Computed values

[SevenNet-0 (machine-learned potential)] CuF6Ru (P-31c): volume = 13 Å³ per atom